Calculated properties

We ran HISS on the (100) facet of I1 N3 Rb2 [P4/mbm, no. 127] (6.2 Å thick) and found that its electron affinity is 1.18 eV. We ran DFT-PBEsol on the (100) surface of InAl2NP2 [I-4m2] (5.6 Å film) and found that its electron affinity is 4.69 eV. When the (010) facet of Ag1 Cl7 Cs2 [I4/mmm, no. 139] (15.1 Å thick) is calculated with PBEsol+D3(BJ), the electron affinity is 5.95 eV. We ran hybrid DFT (HSE06) on the (010) facet of C2 Si1 Ti1 [Pmc2_1, no. 26] (11.9 Å thick) and found that its electron affinity is 3.02 eV. When a sheet of B2S2O9 [C2] (1 layer) is calculated with rVV10, the electron affinity is 2.97 eV. We ran DFT-PBEsol on the (100) surface of Cs2ZnSnTe4 [I-42m] (4.5 Å film) and found that its electron affinity is 3.65 eV. When a (100) film of Cu3 Se2 Tl1 (around 14 angstroms thick, outermost selenium swapped out for sulfur) is calculated with DFT (r2SCAN), the electron affinity is 3.57 eV. We ran hybrid DFT (HSE06) on the (100) surface of In5GaSb6 [C2] (6.8 Å film) and found that its electron affinity is 4.15 eV. When the (100) facet of RbPO3 (rubidium metaphosphate) [P2_1/c, no. 14] (11.9 Å thick) is calculated with r²SCAN+D3(BJ)-ATM, the electron affinity is 0.66 eV. We ran DFT (r2SCAN) on the (100) facet of Br5 Na3 Tl2 [C2/m, no. 12] (12.6 Å thick) and found that its electron affinity is 2.66 eV. We ran DFT-PBEsol on the (110) facet of Hg1 Sb2 [I4_1/amd, no. 141] (8.2 Å thick) and found that its electron affinity is 3.80 eV. We ran mTASK on the (100) surface of In4GaAs2Sb3 [Imm2] (8.9 Å film) and found that its electron affinity is 3.37 eV. When a sheet of Hf1 S1 Se1 [P2_1/m, no. 11] (1-layer slab) is calculated with rev-vdW-DF2, the electron affinity is 5.21 eV. We ran r²SCAN+rVV10 on the (110) surface of MnCoO4 [Imma] (4.0 Å film) (remark: doubtful: the run may have ended in a false, metastable or unconverged electronic or spin state) and found that its electron affinity is 6.16 eV. We ran DFT-PBEsol on the (001) surface of BaTiS4 [C2/c] (8.3 Å film) and found that its electron affinity is 3.89 eV. We ran HSEsol on a sheet of Na2HfI6 and found that its electron affinity is 3.88 eV.